DFT results

| compound | space group | case | method | remark | result | observed |
|---|---|---|---|---|---|---|
| Zr2RuGe2 | P4/mbm, tetragonal | - | BEEF-vdW | - | calculated bandgap 0.00 eV | - |
| Ca2Pd4As3Sb | P-4m2 | - | PBEsol | - | lowest zone-center optical phonon frequency (negative if imaginary) 50.09 cm⁻¹ | - |
| full-Heusler ZrCo2Ga | - | - | PBEsol | - | V/N 13.3 Å³ per atom | - |
| Mo4AlGeC2 | P-6m2, hexagonal | under biaxial strain of -1.2% in the (10-10) plane | PET-OMat-S (machine-learned potential) | - | V/N 13.2 Å³ per atom | - |
| Na2LiAsSe4 | I-4, tetragonal | - | r2SCAN | - | V/N 25.7 Å³ per atom | - |
| GaAlBSb3 | Cm, monoclinic | P1 atomic arrangement with 57% mixed pairs | r2SCAN+D3(BJ)-ATM+SOC | doubtful: it includes the strain energy of another functional's geometry | total-energy difference E − E(ordered Cm) 25.26 meV per atom | - |
| TiNbMo2N4 | P-3m1 | - | MACE-MPA-0 (machine-learned potential) | - | V/N 10.2 Å³ per atom | - |
| Ir3CuAl6 | P3m1, trigonal | - | LAK | - | density of states within about 0.2 eV of the Fermi energy 0.378 states/eV per atom | - |
| Nb2N | I41/amd | on the lattice of Mo2N | PBEsol | - | density of states within about 0.2 eV of the Fermi energy 0.466 states/eV per atom | - |
| CoNi3Si4 | R3, rhombohedral | under biaxial strain of +3% in the (11-20) plane | HSE06 | - | density of states within about 0.2 eV of the Fermi energy 0.178 states/eV per atom | - |
| C2H10N2Te5 | P2_12_12, orthorhombic | - | LDA | doubtful: it includes the strain energy of another functional's geometry | formation energy -0.03 eV/atom | - |
| C6H11NO2 | P-1, triclinic | +1.5% strain along the [010] axis, no transverse cell relaxation | HSE06+D3(BJ) | doubtful: a label or description may not fit the structure that was computed | calculated lowest direct band-gap energy E_dir 6.604 eV; hole eff. mass (directional harmonic avg.) 3.779 m_e | - |
| Rb4CuAgP2 | Cm, monoclinic | - | r2SCAN | - | energy per atom referenced to the C2/m-ordered phase with 100% unlike pairs 1.771 meV per atom | - |
| Ag7Au2Sn3 | P3m1, trigonal | - | PBEsol | - | density ρ 11.09 g/cm³; mean NN distance 2.889 angstrom; unit-cell parameter a 3.028 angstrom; unit-cell edge length c 28.39 angstrom; mean radius of the first coordination shell around the gold site 2.937 angstrom | - |
| CoIn | Pm-3m, cubic | - | PBEsol | - | V/N 14.5 Å³ per atom | - |
| Cs2BaPb2Te4 | C2/m, monoclinic | +2.4% [001]/[010] shear strain | r2SCAN | - | electron band mass 0.30 m_e | - |
| LaRuVSi2 | I-4m2, tetragonal | - | PBEsol | - | total magnetic moment per atom 0.12 μB per atom | - |
| Ti2Al3 | I4/mmm, tetragonal | - | EAM (force field) | doubtful: it relaxed to a cell whose proportions differ from the given one's by over 8% | lowest zone-center optical phonon frequency (negative if imaginary) 75.40 cm⁻¹ | - |
| Cd5SeTe4 | I-4m2, tetragonal | - | vdW-DF2 | - | formation energy -0.45 eV/atom | - |
| Y2AgZn4Ga3 | P-4m2, tetragonal | - | r2SCAN | - | density ρ 6.883 g/cm³; mean NN distance 2.597 angstrom; unit-cell parameter a 4.130 angstrom; unit-cell edge length c 10.70 angstrom; average distance from the Ag site to its 4 nearest neighbors 2.559 angstrom | - |
| Hf2ScN | P6_3/mmc, hexagonal | - | optB88-vdW | doubtful: it includes the strain energy of another functional's geometry | formation energy -1.03 eV/atom | - |
| Hg4Zn3Te7 | R3m, rhombohedral | R3m atomic arrangement with 43% mixed pairs | r2SCAN | - | density ρ 6.913 g/cm³; mean NN distance 2.720 angstrom; unit-cell parameter a 4.505 angstrom; unit-cell edge length c 77.54 angstrom | - |
| Pd6NiAl | P4/mmm, tetragonal | - | optPBE-vdW | - | formation energy -0.28 eV/atom | - |
| NiPd5In4 | C2/m, monoclinic | - | r2SCAN | - | formation energy -0.33 eV/atom | - |
| YGaPbSi | P4/mmm, tetragonal | - | r2SCAN+SOC | - | calculated bandgap 0.00 eV | - |
| EuMg2Ag4 | I4/mmm, tetragonal | - | SevenNet-0 (machine-learned potential) | without LO-TO splitting | maximum zone-center phonon frequency (no LO-TO splitting) 311 cm⁻¹ | - |
| RuN3O3Cl | P63mc | - | PBEsol+DMFT | - | largest local d moment surviving at long times in the paramagnet 0.000 Bohr magnetons; largest unscreened (instantaneous) d-shell local moment 1.610 Bohr magnetons | - |
| Ca3YNP2 | Immm | +1.5% uniaxial strain along [001], other dimensions held | HSE06 | - | calculated bandgap 1.39 eV | - |
| Y4SnGeSe2 | P2/m, monoclinic | lattice parameters set to Sc4SnGeSe2 values | r2SCAN | - | density of states within about 0.2 eV of the Fermi energy 0.235 states/eV per atom | - |
| zinc germanate (Zn2GeO4) | R-3, rhombohedral | -1% uniaxial strain parallel to [0001] | r2SCAN-L | - | calculated bandgap 2.32 eV | unstrained Zn2GeO4 (R-3): band gap = 4.68 eV |
| Zr4CrFe3 | P4/mmm, tetragonal | - | PET-OMat-S (machine-learned potential) | - | C44 45.46 GPa; VRH Poisson's ratio 0.315; isotropic aggregate V_P 5.402 km s⁻¹; transverse sound velocity v_t of the polycrystalline aggregate 2.807 km s⁻¹; Debye temperature Θ_D from the average sound velocity 369.2 K | - |
| MgHg2Zn3Te6 | P3m1, trigonal | under biaxial strain of -3.6% in the (10-10) plane | HSEsol | - | calculated lowest direct band-gap energy E_dir 1.004 eV | - |